atomic Mo adsorbed on Mo(110) precovered with 4.5 CN per nm², 1.12 nm² cell
functional: r²SCAN+rVV10//rev-vdW-DF2
remark: the same calculation in rev-vdW-DF2 missed its lab check on clean surfaces
formation energy referenced to solid Mo: 0.56 eV
E<sub>ads</sub> − E<sub>ads</sub>(clean surface), positive if weaker: -0.62 eV

Os<sub>2</sub>Al<sub>3</sub> [#139], J ⟂ [1-10] within the (110) surface plane, single crystal, Fuchs-Sondheimer-type diffuse surfaces with p = 0
functional: r²SCAN + a Boltzmann size-effect model
remark: not checked against measurements; its bulk resistivity comes from a calculation that missed its lab check
line resistivity at 295 K (5 nm CD, aspect ratio 1): 142 uOhm cm
line resistivity at 295 K (10 nm CD, aspect ratio 1): 88.6 uOhm cm
line resistivity at 295 K (20 nm CD, aspect ratio 1): 63.2 uOhm cm

Cd-doped polar orthorhombic Hf<sub>0.5</sub>Zr<sub>0.5</sub>O<sub>2</sub> (Pca2₁) with Cd on 6.25% of cation sites and charge-compensating vacancies on 3.12% of O sites, stress-free, one Hf<sub>15</sub>Zr<sub>15</sub>Cd<sub>2</sub>O<sub>62</sub> SQS, monodomain, 1 = long axis, 3 = polarization direction with fluorite as the nonpolar reference
functional: r²SCAN
remark: not checked against measurements
d<sub>33</sub>: -1.0 pm/V
d<sub>31</sub>: -2.3 pm/V
d<sub>32</sub>: -2.8 pm/V
d<sub>15</sub>: -2.1 pm/V
d<sub>24</sub>: 7.2 pm/V
clamped-film piezoelectric coefficient d33,f along c: -2.67 pm/V

OH-terminated amorphous TiO<sub>2</sub> (4.1 OH nm⁻²), reaction Ru(chd)(CO)3 → Ru(chd)(CO)2* + CO (Ru(chd)(CO)3 = tricarbonyl(1,3-cyclohexadiene)ruthenium), simulation cell cross-section 1.46 nm²
functional: rev-vdW-DF2//r²SCAN+rVV10
remark: r2SCAN+rVV10 missed its lab check on barriers; a lower path may exist; one patch of a glass that a learned potential made
activation energy E<sub>a</sub> referenced to the adsorbed state: 1.72 eV
E<sub>TS</sub> relative to the separated reactants: 0.91 eV

Al<sub>3</sub>Ti [#139], chemical (antisite) disorder, DO22 structure, LRO = 0.75, vs. 1 when fully ordered and 0 for random site occupancy
functional: LDA on PBEsol geometries
density of states at the Fermi level: 0.50 states/(eV atom)
total energy per atom referenced to the perfect lattice: 0.107 eV per atom

reduced-density amorphous InGaZnO<sub>4</sub> (ρ = 4.75 g cm⁻³), In atom (bonded to 5 O; 3.85 Å from the defect) at interstitial H (charge -1; as H on metal; nearest metals Ga at 1.5 Å, In at 3.0 Å, Ga at 3.2 Å, Ga at 3.4 Å and Ga at 3.5 Å)
functional: LAK on r²SCAN geometries
remark: such values missed their lab check, which had only other elements; a learned potential made the glass; usually not the lowest form at this charge
¹¹⁵In NMR quadrupolar coupling parameter C_Q: -242 MHz

HfSi [#62], interstitial Hf, with one Si atom displaced off-site
functional: RPBE + dilute-defect thermodynamics
remark: not checked against measurements
effective energy of formation of the defect at low temperature, stoichiometric crystal: 7.47 eV

amorphous form of In<sub>2</sub>O<sub>3</sub>, O atom (neighbours In at 2.08 Å (which has 5 O), In at 2.13 Å (5 O), In at 2.38 Å (6 O), In at 2.64 Å (6 O); 3.89 Å from the defect) at an O vacancy (charge 0; the missing O was bonded to 4 In; nearest metals In at 1.8 Å, In at 2.2 Å, In at 2.9 Å, In at 3.0 Å and In at 3.1 Å)
functional: r²SCAN
remark: not checked against measurements; a learned potential made the glass; it may ionize in a larger cell; includes a lasting rearrangement of the glass; with the core hole its sign may differ
initial-state contribution to the O 1s binding energy shift from the average over O atoms in the defect-free film: -0.03 eV
initial-state O 1s core-level binding energy shift relative to the same atom in the defect-free structure: 0.64 eV